DFT-PBEsol run on MgInAlO₄ in Cm, Cd_Al (4-fold site), substituted fraction x = 1/4 finished: calculated widest gap near the Fermi level = 2.241 eV, calculated gap between filled and empty levels = 0.000 eV
r2SCAN+rVV10 run on (10-10) Ti₂Al surface in P6₃/mmc, 7.8-Å-thick slab finished: surface energy = 2.60 J/m2
hybrid DFT (HSE06) run on (11-20) NiSnSb₂ surface in P3m1, 4.1-Å-thick slab (remark: doubtful: it includes the strain energy of another functional's geometry) finished: surface energy = 0.35 J/m2
DFT-PBEsol run on La₄ZnAl₂ in R-3m finished: energy of formation = -0.20 eV/atom
hybrid DFT (HSE06) run on Zr2Ru3NiGe3 in Amm2 finished: volume = 15.4 Å³/atom
r2SCAN+rVV10 run on Ti₂NbMo₅ in I4/mmm finished: density of states within about 0.4 eV of the Fermi level = 1.019 states/eV per atom
DFT-PBEsol run on (110) Sc₈AgGa₂ surface in C2/m, 4.4-Å-thick slab finished: mean distance to the nearest neighbour = 2.782 Å, distance between the film's outermost nuclei = 2.615 Å, shortest distance between two atoms = 2.755 Å
SG4 run on Hf2Ir in I4/mmm, (100) surface, 4.9 Å film finished: surface energy = 2.78 J/m2
DFT (LDA) run on PtCu2Ni4 in P-1 (remark: doubtful: it includes the strain energy of another functional's geometry) finished: energy of mixing from PtNi6 and PtCu6 in the R-3 structure = 33.04 meV/atom
PET-OMat-S (machine-learned potential) run on Mn3Fe3Ni4 in P4/mmm, (110) surface, 6.9 Å film finished: surface energy = 2.33 J/m2
r2SCAN+SOC run on Ba2YMoO6 in Fm-3m, (110) surface, 11.8 Å film (remark: doubtful: it includes the strain energy of another functional's geometry) finished: surface energy = 1.35 J/m2
MS1 run on Cd₅ZnS₃Se₃ in R3, V_Se⁰ (site 1 of 3), 24-atom supercell, referenced to the pure elements (remark: doubtful: it includes the strain energy of another functional's geometry) finished: defect formation energy = 2.52 eV
SevenNet-l3i5 (machine-learned potential) run on Co₂Sn₃ in P6₃/mmc finished: lowest optical phonon at the zone centre (negative if imaginary) = 50.49 cm⁻¹
MACE-MPA-0 (machine-learned potential) run on TaNbRu3 in Cmcm finished: shear modulus (Hill average) = 51.64 GPa, Young's modulus (Hill average) = 143.2 GPa, highest zone-centre vibration of the computed cell = 223.8 cm⁻¹, energy of mixing from Ta2Ru3 and Nb2Ru3 in the I4/mmm structure = -4.616 meV/atom, Poisson's ratio (Hill average) = 0.386, longitudinal speed of sound in a polycrystal = 4.806 km/s
DFT (LDA) run on zinc metagermanate ilmenite, Pt_Zn, substituted fraction x = 1/8 (remark: doubtful) finished: calculated widest gap near the Fermi level = 1.002 eV
DFT (r2SCAN) run on BaMgPdAl in R3m, (11-20) surface, 4.5 Å film finished: density of states within about 0.2 eV of the Fermi level = 0.985 states/eV per atom
PET-OMat-S (machine-learned potential) run on Ti₈Mn₂Co₃Rh₃ in I4/mmm finished: shear modulus (Hill average) = 57.87 GPa, Young's modulus (Hill average) = 155.8 GPa, highest zone-centre vibration of the computed cell = 342.9 cm⁻¹, energy of mixing from Ti4MnRh3 and Ti4MnCo3 in the P4/mmm structure = 11.33 meV/atom, Poisson's ratio (Hill average) = 0.346, longitudinal speed of sound in a polycrystal = 5.808 km/s
DFT (r2SCAN) run on Pt₅SSe₈Te in P3m1, V_Pt⁰ (site 5 of 5), 45-atom supercell finished: density of states within about 0.4 eV of the Fermi level = 0.267 states/eV per atom
DFT-PBEsol run on ZrTi₃N in Pm-3m, Ti_Zr⁰, 35-atom supercell, referenced to the pure elements finished: defect formation energy = -0.18 eV
DFT-PBEsol run on Fe₂Co₃Ni₂ in C2/m (remark: without LO-TO splitting) finished: top optical phonon = 283 cm-1
DFT (r2SCAN) run on Ba₂SrFe₂SnO₉ in P-3m1 finished: bulk modulus = 160 GPa
hybrid DFT (HSE06) run on Ti₈C₅ in R-3m, Sn_Ti (3-fold site), substituted fraction x = 1/16 finished: substitution energy = 2.48 eV
PBEsol+DMFT run on PdP₂S₆ in C2 finished: largest lasting moment of a d shell in the paramagnet = 0.033 μB, largest instantaneous moment of a d shell = 0.991 μB
DFT (LDA) run on Co2AuCu3Sn6 in P312, (11-20) surface, 10.6 Å film (remark: doubtful: it includes the strain energy of another functional's geometry) finished: surface energy = 1.17 J/m2
TM run on Ca2ZrPd9 in P4/mmm, neutral Zr interstitial, 24-atom cell, from the pure elements (remark: doubtful: it includes the strain energy of another functional's geometry) finished: defect formation energy = 1.76 eV
mBEEF run on Ni₂GeO₄ (nickel germanate) in Fd-3m finished: largest spin moment on one atom = 1.667 μB; vs lab value: ordered moment = 2.2 μB (spinel, for Ni, neutron diffraction)
BEEF-vdW run on PuTe₂ (plutonium ditelluride) in P4/nmm, (001) surface, 8.7-Å-thick slab (remark: doubtful: it includes the strain energy of another functional's geometry) finished: surface energy = 0.34 J/m2
r2SCAN+D3(BJ) run on In₅AlP₂As₄ in P3m1, Sb_P (next to 3 Al and 1 In), substituted fraction x = 1/8 finished: substitution energy = 0.39 eV
DFT-PBEsol run on Ga5Al2N7 in Imm2 finished: mean electronic relative permittivity = 5.526, long-wavelength refractive index (mean over directions) = 2.351
r2SCAN+rVV10 run on Rh3CoNi3Al7 in P1, neutral Ni vacancy (next to 8 Al, 2 Ni and 4 Rh), 28-atom cell, from the pure elements finished: defect formation energy = 0.63 eV
hybrid DFT (HSE06) run on InGa₄P₂Sb₃ in Cm, S_Sb (next to 2 Ga and 2 In), substituted fraction x = 1/9 finished: density of states within about 0.4 eV of the Fermi level = 0.136 states/eV per atom
r2SCAN+D3(BJ) run on Sn2ZnO3 in Pmn21, sheet, 2 layers finished: hole mass (harmonic mean over directions) = 1.716 m_e